According to LAK on r2SCAN geometries, an O atom (bonded to 2 Ga and 1 Zn; 2.96 Å from the defect) at an O vacancy (charge 0; the missing O was bonded to 2 Ga and 1 Zn; nearest metals Ga at 1.6 Å, Zn at 1.7 Å, Ga at 2.8 Å, Zn at 3.0 Å and Ga at 3.2 Å) in amorphous ternary oxide containing gallium and zinc in a mole ratio of 1 to 1 (remark: such values missed their lab check; a learned potential made the glass) has a C_Q(¹⁷O) of 4.75 MHz.

At the optB88-vdW//rev-vdW-DF2 level, the reaction HCOOH* → HCOO* + H* on Ru(0001) precovered with 1.3 DMBD per nm² (1.59 nm² cell, dmbd: 2,3-dimethylbutadiene) (remark: the same calculation in rev-vdW-DF2 missed its lab check on clean surfaces' barriers) shows an activation energy from the adsorbed reactant of 0.15 eV and a reverse activation energy relative to the separately adsorbed products of 1.30 eV.

At the PBE0-D4//rev-vdW-DF2 level, solid Ce2(OtBu)8 (molecular crystal, space group P21/c, 2 formula units per primitive cell) (remark: the same calculation in rev-vdW-DF2 missed its lab check on differences between like compounds; melting and decomposition are ignored; this method overstates metal-organics' vapor pressures, on average over tenfold; a very soft mode may overstate the entropy and pressure) shows a decimal logarithm of the saturated vapour pressure in Pa at 25 °C of -0.1, a decimal logarithm of the saturated vapour pressure in Pa at 50 °C of 1.7, a decimal logarithm of the saturated vapour pressure in Pa at 100 °C of 4.6, a decimal logarithm of the saturated vapour pressure in Pa at 150 °C of 6.7 and a sublimation temperature at 1 Torr vapor pressure of 329 K.

At the DFT (r2SCAN) level, the recoil ejection of H from the surface of HCl-treated Si(111) (starting termination of one H per top Si, uptake of 0.9 HCl per nm²) (outermost H atom with 1 H-Si bond to the surface, recoil along the outward surface normal, 1.15 nm² cell, 0 K) (remark: this method missed its lab check on differences between elements' cohesive energies) shows an unrelaxed removal energy of neutral H (all atoms fixed) of 3.46 eV.

According to hybrid DFT (HSE06), ruthenium in an interstitial position (Ruᵢ) in 4H-SiC (4H polytype, charge -1, spin 1/2, about C1 symmetry, nucleus: Si with 3 C at 1.85 to 1.96 Å and 1 Ru at 2.16 Å, 2.16 Å from the atom with the most spin) (remark: the isotropic part lacks core polarization) has a ²⁹Si Fermi contact term of -32.4 MHz and an anisotropic ²⁹Si hyperfine constant b (A∥ = a + 2b) of -4.95 MHz.

At the DFT (PBEsol) level, the band of the O-H stretch of weakly hydrogen-bonded OH bonded to Si (the higher in wavenumber of 2 such; one mode per cell) at the reacting site after the step O-Ru(C5H5)* + H2O + H2O → O-Ru(OH)* + CpH + H2O (earlier: RuCp2 binds at O-H and loses Cp as CpH) on α-cristobalite SiO2(101) with 4.9 single silanols per nm² (1.6 nm² cell) (remark: such values missed their lab check in r2SCAN+rVV10; the product may have lower forms) shows a vibrational frequency in the harmonic approximation of 3547 cm⁻¹.

At the r2SCAN-D4/SMD//B3LYP-D4 with no outer waters level, [Hg(C₂H₃O₂)(H₂O)₃]⁺(aq) + C₂H₃O₂⁻(aq) ⇌ [Hg(C₂H₃O₂)₂(H₂O)₂](aq) + H₂O (ligand, in any protonation state: acetate) (remark: the same calculation in ωB97M-V/SMD missed its lab check; the method's mean absolute error on like measurements is 10.1 log units) shows a binding constant expressed as log10 K at 25 °C of 12.5.

According to LAK on r2SCAN geometries, an O atom (bonded to 2 Ga and 1 Zn; 3.35 Å from the defect) at interstitial H (charge -1; as a hydroxyl; nearest metals Ga at 2.5 Å, Zn at 2.5 Å, Ga at 2.5 Å, Ga at 2.7 Å and Ga at 2.8 Å) in amorphous ternary oxide containing gallium and zinc in a mole ratio of 2 to 1 (remark: such values missed their lab check; a learned potential made the glass; metals trap two of the electrons) has a C_Q(¹⁷O) of 4.97 MHz.

At the RPBE on r2SCAN geometries level, chromium diffusing interstitially in V₂N (P3̄1m) (remark: not checked against measurements) shows an in-plane migration barrier, (001) plane of 1.18 eV, a 3D migration barrier of 1.41 eV and a transition-state solution energy of Cr, highest saddle, vs. elemental bulk Cr of 5.57 eV.

At the harmonic transition-state theory on RPBE//rev-vdW-DF2 level, the reaction H₂O* + Cl* → HCl* + OH* on Ni/Si-terminated NiSi(010) (axes b < a < c) shows a log10 of the forward rate coefficient in s⁻¹ per surface site at 200 °C, for unit coverages of the reactants of 9.5, a log10 of the forward rate coefficient in s⁻¹ per surface site at 300 °C, for unit coverages of the reactants of 10.1, a log10 of the forward rate coefficient in s⁻¹ per surface site at 400 °C, for unit coverages of the reactants of 10.5 and a log10 of the reverse rate constant in s⁻¹ at 300 °C, per site at unit coverages of 11.5.

At the HISS level, an O vacancy with added SH near the interface of amorphous Al₂O₃ on amorphous InGaZnO₄ (d_int = 0.2 Å (in a-InGaZnO₄, from interface #1)) (remark: one site in one model; a metastable level in HSE06; the passivant doesn't stay bonded at the defect; an unsure charge correction; its depth differs with its charge; the same calculation in HSE06 missed its lab check) shows an ε(+4/+3) − E_VBM, a-InGaZnO₄ of 1.82 eV.

According to LAK on r2SCAN geometries, an In atom (bonded to 5 O; 3.15 Å from the defect) at an O vacancy (charge +2; the missing O was bonded to 2 In and 1 Ga; nearest metals In at 2.2 Å, In at 2.2 Å, Ga at 2.9 Å, In at 3.1 Å and Ga at 3.2 Å) in amorphous ternary oxide containing indium and gallium in a mole ratio of 2 to 1 (remark: such values missed their lab check, which had only other elements; a learned potential made the glass) has a ¹¹⁵In quadrupole coupling C_Q (eQV_zz/h) of 130 MHz.

According to r2SCAN on r2SCAN+rVV10 geometries, a C atom (in CH3AlCl; bonded to 3 H and Al) of the adsorbed product of the step AlMe2Cl → AlMeCl* + Me* on clean TiN(100) (adsorbate coverage of 0.86 per nm²) (remark: the program warned about the relaxation's electronic state; the product may have lower forms) has a ground-state Bader charge of C of -0.71 e, a q_Bader(C) with the core hole (hole charge included) of -1.41 e and a gain in QTAIM electron population of the adsorbate due to the core hole (exaggerates the charge transfer) of 0.64.

At the ωB97M-V/SMD//B3LYP-D4 level, In-As bond breaking by HF(aq) in InAs modeled as an In(OH)₂(H₂O)-AsH₂ cluster (no further explicit solvent waters, etchant at 1 M, metal binds the new group first) (remark: this method missed its lab check; the metal has fewer neighbors than in many solids, so may react far more easily than its film; the metal may hold too few waters; ωB97M-V's barriers on metals are below measured ones) shows a gas-phase electronic component of the free-energy barrier at 25 °C of 148.7 kJ/mol, a solvation contribution to the Gibbs free energy of activation (implicit solvent, 25 °C) of -27.3 kJ/mol, a ZPE part of the Gibbs barrier (25 °C) of -10.4 kJ/mol, a thermal enthalpy contribution to ΔG‡ at 25 °C of -6.3 kJ/mol and an entropic barrier −TΔS‡ at 25 °C of 14.2 kJ/mol.

At the DFT (PBEsol) level, randomly placed Nb atoms on Ti sites in TiSi2 (Fddd) (6.2 per 100 lattice sites, or 19% of the Ti sites) shows a density of 4.47 g/cm^3 and a volumetric strain with respect to the ideal crystal with an equal number of sites (error bar of at least 0.5 percentage points) of 1.0 %.

According to RPBE//rev-vdW-DF2, SiH2I adsorbed on Ni-terminated δ-Ni2Si(100) (axes b < a < c) precovered with 13.4 Si per nm² (1.05 nm² cell) (remark: the same calculation in rev-vdW-DF2 missed its lab check on clean surfaces; the surface itself rearranges) has a formation energy E_f with respect to gaseous SiH₄, HI and H₂ of -1.13 eV.

At the rev-vdW-DF2 level, CH₃CH₂CHC* on Al/Cu-terminated θ-CuAl₂(101) shows a q_Bader(ads) of -1.41 e, a ΔΦ upon adsorption (1 adsorbate per 1.41 nm²) of -0.29 eV and a harmonic ν_max of the adsorbate of 3013 cm⁻¹.

At the hybrid DFT (HSE06) level, a pair made of silver substituting for zinc and a zinc vacancy (Ag(Zn)–V(Zn)) in wurtzite ZnO (charge 0, spin 1/2, about Cs symmetry, nucleus: Zn with 4 O at 1.97 to 1.98 Å, 2.99 Å from the atom with the most spin) (remark: the isotropic part lacks core polarization) shows an isotropic hyperfine coupling constant of ⁶⁷Zn of -3.90 MHz and a b(⁶⁷Zn) (hyperfine convention A∥ = a + 2b) of 0.09 MHz.

According to harmonic transition-state theory on rev-vdW-DF2, the reaction AlH3(N(CH3)3)* → AlH3* + N(CH3)3* on Al-terminated γ-TiAl(110) precovered with 6.6 I per nm² (in-plane cell area 1.37 nm²) (remark: this method missed its lab check on clean surfaces' barriers; the surface itself rearranges; the layer rearranges into a higher form than its reference, and a lower one may exist; may include a further rebuilding of the surface; any barrier to entering the layer is left out; no saddle, and the path may rise further; may be too fast, as any rise to the separated fragments isn't counted) has a log10 of the reactive sticking probability at 300 °C, assuming no blocking by the layer of -5.2.

According to r2SCAN ΔSCF on r2SCAN+rVV10 geometries, a Si atom (bonded to N and 3 C; one of 2 alike) of intact adsorbed SiMe3(NHSiMe3) on amorphous HfO₂ with a surface fluorine density of 6.7 nm⁻² (adsorbate coverage of 0.84 per nm²) (remark: not checked against measurements; one small patch, and a learned potential made the glass; the surface is metastable, as it has a lower form) has a ΔBE(Si 2p3/2) relative to Si bonded to N and 3 C in gas-phase SiMe3(NHSiMe3) of 0.43 eV, an initial-state part of the Si 2p3/2 shift (relative to Si bonded to N and 3 C in gaseous SiMe3(NHSiMe3)) of 1.34 eV and a final-state (screening) part of the Si 2p3/2 shift (relative to Si bonded to N and 3 C in gaseous SiMe3(NHSiMe3)) of -0.91 eV.

At the r2SCAN ΔSCF on r2SCAN+rVV10 geometries level, an O atom (in Cl2OV; bonded to V; accepting an H bond from O) of the adsorbed product of the step O-H* + VOCl3 → O-VOCl2* + HCl on hydroxylated α-Al2O3(0001), with 15.3 bridging OH per nm² (coverage 0.73 per nm²) (remark: its lab check passed, but had no case like this; the product may have lower forms; less sure, as electrons probably drifted into a level that the hole pulls down) shows an EB(O 1s) (adsorbate-free surface E_vac = 0, calibrated to one experimental line) of 534.95 eV, a binding energy offset of the oxygen 1s photoemission peak from the substrate's own peak of 0.71 eV and a relaxation contribution to the O 1s chemical shift with respect to the substrate peak of -1.15 eV.

According to TASK on r2SCAN geometries, Si-substituted Zn₂SnO₄ (P₄₁₂₂) (3.12% Zn-site substitution, [Si] = 7.7×10²⁰ cm⁻³) (periodic neutral impurity centers of point group 2, first coordination shell of 4 O, pristine r2SCAN lattice vectors, non-SOC calculation) (remark: not checked against measurements; another form is close in energy, and other methods may prefer it) has an EF relative to the CB edge (undoped host, equal number of excess electrons, jellium countercharge) of 1.300 eV.

According to RPBE//rev-vdW-DF2, the reaction Al(CH3CH(CH2)CH3)(Me-amd)* → Al(CH3CH(CH2)CH3)* + Me-amd* on Al-terminated NiAl(100) (Me-amd: N,N'-dimethylacetamidinate) (remark: this method puts whole depositions too far uphill) has a ΔEr (each adsorbed species calculated separately) of -0.51 eV.

According to DFT (r2SCAN), polar orthorhombic (Pca21) HfO₂ with In on 6.25% of the cation sites and compensating vacancies on 1.56% of the O sites (ε = +2% (biaxial), (111) film, Hf₃₀In₂O₆₃ SQS supercell, uniform P reversal, spacer and polar layers trading places) (remark: the same calculation in r2SCAN+rVV10 missed its lab check; another path to the same state is lower; real films switch at far lower fields) has an ideal coercive field from the steepest point of the switching energy profile, forward of 10.4 MV/cm and a homogeneous-switching coercive field from the path's steepest slope, backward of 11.9 MV/cm.